Simulation summary

| Compound | Space group | Case | Method | Remark | Result |
|---|---|---|---|---|---|
| FePtSb₂Zr₂ | I4̄2d | - | r2SCAN meta-GGA | - | highest polar longitudinal frequency 289 cm-1 |
| SZr₂ | Pnnm | - | DFT (PBEsol) | - | resistivity at 300 K 120.0 μΩ cm |
| ordered TiGe₁.₅Si₀.₅ | Pmma | - | r2SCAN meta-GGA | - | percent change of axes for 1 percent of volume (a) 0.23; percent change of axes for 1 percent of volume (b) 0.28; percent change of axes for 1 percent of volume (c) 0.49 |
| HfTe5 | Cmcm | at 300 K | r²SCAN+rVV10 | - | median free path (heat carriers) 20 nm; median speed (heat carriers) 1.5 km/s; median lifetime (heat carriers) 13 ps |
| AgScTe2 | P-3m1 | at 300 K | r²SCAN+rVV10 | - | frequency below which heat is carried in 100 nm grains (50%) 74 cm-1; frequency below which heat is carried in 100 nm grains (90%) 198 cm-1 |
| Ca₂P₂Zn | Cmc2₁ | - | r2SCAN meta-GGA | - | mean on site force constant (Ca) 86 N/m; mean on site force constant (Zn) 87 N/m; mean on site force constant (P) 116 N/m |
| AuLa | Pnma | - | r2SCAN meta-GGA | - | mean phonon frequency (La) 89 cm-1; mean phonon frequency (Au) 67 cm-1 |
| primitive-mixed CuAu copper zinc tin sulphide | - | mobile electrons | HSE06 + SOC | - | Seebeck coefficient at 300 K (doping 1e+18 per cm³) -346 μV/K; Seebeck coefficient at 300 K (doping 1e+19 per cm³) -170 μV/K; Seebeck coefficient at 300 K (doping 1e+20 per cm³) -56 μV/K |
| Ge₄O₉Sn | C2 | - | r2SCAN meta-GGA | - | electron Frohlich coupling 4.89; electron polaron binding 239 meV; hole Frohlich coupling 7.43; mean longitudinal polar phonon 45 meV |
| In₃Zr | I4/mmm | - | r2SCAN meta-GGA | - | highest phonon energy 24 meV |
| NiO₆Pr₂Zr | P2₁/c | - | r²SCAN+U and HSE06 | - | highest polar longitudinal frequency 651 cm-1 |
| BiRuTe | P21/c | - | r2SCAN meta-GGA | - | rms displacement along one axis at 0 K (Bi) 0.030 Å; rms displacement along one axis at 0 K (Ru) 0.032 Å; rms displacement along one axis at 0 K (Te) 0.032 Å |
| Cu2ZrSe3 | C2/m | - | r²SCAN + SOC | The undoped crystal's own electrons and holes change the coefficient by 10 μV/K or more up to 10¹⁸ per cm³ at 600 K and up to 10¹⁹ at 900 K, and the second set's often at heavier doping and lower temperature too. Those values, of which some even have their sign reversed, hang on the gap, and on giving electrons and holes the same relaxation time. r2SCAN usually makes a gap too narrow. HSE06 gives these bands a gap of 1.01 eV | undoped Seebeck coefficient with scattering by density of states (300 K) 297 μV/K; undoped Seebeck coefficient with scattering by density of states (600 K) -65 μV/K; undoped Seebeck coefficient with scattering by density of states (900 K) -162 μV/K |
| Rb₂Se₄Te | C2/m | - | r²SCAN + SOC | The undoped crystal's own electrons and holes change the coefficient by 10 μV/K or more up to 10¹⁸ per cm³ at 900 K, and the second set's often at heavier doping and lower temperature too. Those values hang on the gap, and on giving electrons and holes the same relaxation time. r2SCAN usually makes a gap too narrow. HSE06 gives these bands a gap of 1.62 eV | undoped Seebeck coefficient (best conducting, 600 K) -785 μV/K; undoped Seebeck coefficient (best conducting, 900 K) -598 μV/K; undoped Seebeck coefficient (second, 600 K) 839 μV/K; undoped Seebeck coefficient (second, 900 K) 567 μV/K; undoped Seebeck coefficient (third, 600 K) 372 μV/K; undoped Seebeck coefficient (third, 900 K) 240 μV/K |
| Al₂CS | I4̄2d | - | r2SCAN meta-GGA | - | highest mode slope 8.0 cm-1/GPa; highest mode Gruneisen parameter 1.27; least Gruneisen parameter of modes from 50 cm-1 -0.22; bulk modulus 121 GPa |
| AgGeInSe₄ | I4̄ | mobile electrons | HSE06 + SOC | - | Seebeck coefficient at 300 K (doping 1e+18 per cm³) -260 μV/K; Seebeck coefficient at 300 K (doping 1e+19 per cm³) -98 μV/K; Seebeck coefficient at 300 K (doping 1e+20 per cm³) -27 μV/K |
| Nd3MnGaS7 | P63 | - | r2SCAN meta-GGA | - | rms displacement along one axis at 0 K (Nd) 0.037 Å; rms displacement along one axis at 0 K (Mn) 0.050 Å; rms displacement along one axis at 0 K (Ga) 0.043 Å; rms displacement along one axis at 0 K (S) 0.051 Å |
| RhSiTe | P21/c | - | HSE06 + SOC | - | undoped conductivity over relaxation time (best conducting, 600 K) 0.0012 ×10¹⁸ per Ω m s; undoped conductivity over relaxation time (best conducting, 900 K) 0.055 ×10¹⁸ per Ω m s; undoped conductivity over relaxation time (second, 600 K) 0.00098 ×10¹⁸ per Ω m s; undoped conductivity over relaxation time (second, 900 K) 0.047 ×10¹⁸ per Ω m s; undoped conductivity over relaxation time (third, 600 K) 0.00065 ×10¹⁸ per Ω m s; undoped conductivity over relaxation time (third, 900 K) 0.032 ×10¹⁸ per Ω m s |
| ullmannite-type PdSbS | P213 | - | r2SCAN meta-GGA | - | states at Fermi level with spin-orbit coupling 0.36 per eV per atom |
| NV₈ | P4₂/mnm | - | r2SCAN meta-GGA | - | mean on site force constant (V) 183 N/m; mean on site force constant (N) 292 N/m |
| ordered In₁.₅Al₀.₅O₃ | R3̄ | - | r2SCAN meta-GGA | - | vibrational free energy (50 K) 68 meV/atom; vibrational free energy (100 K) 66 meV/atom; vibrational free energy (200 K) 59 meV/atom; vibrational free energy (298 K) 44 meV/atom; vibrational free energy (600 K) -38 meV/atom; vibrational free energy (1000 K) -202 meV/atom |
| Al₁₀O₁₉Si₂ | Pm | - | r2SCAN meta-GGA | - | elastic constant (C46) 6.2 GPa |
| K₂NiP₂ | Cmcm | - | r2SCAN meta-GGA | - | vibrational free energy (50 K) 33 meV/atom; vibrational free energy (100 K) 28 meV/atom; vibrational free energy (200 K) 8 meV/atom; vibrational free energy (298 K) -23 meV/atom; vibrational free energy (600 K) -160 meV/atom; vibrational free energy (1000 K) -400 meV/atom |
| Y4OsBr4 | C2/c | - | r²SCAN+rVV10 and r²SCAN | - | hole Frohlich coupling 2.46; hole polaron binding 60 meV; mean longitudinal polar phonon 23 meV |